DFT results

| formula | case | method | remark | Mo 3d5/2 BE (vs. E_F, one-point calibration to experiment) [eV] | Mo 3d5/2 core-level shift with respect to the substrate line [eV] | initial-state component of the Mo 3d5/2 binding energy shift with respect to the substrate line [eV] | ΔBE_final(Mo 3d5/2) vs. substrate peak [eV] |
|---|---|---|---|---|---|---|---|
| Mo(110) (clean surface) | surface Mo atom (bonded to 10 Mo, and to I of the adsorbate; level with the adsorbate-free surface's top heavy atom; one of 3 alike) beside reacted HI (split into I (on Mo) and H (on Mo)), adsorbate coverage of 0.89 per nm² | r2SCAN ΔSCF on r2SCAN+rVV10 geometries | its lab check passed, but had no case like this; other products may be lower | 227.68 | -0.22 | -0.07 | -0.15 |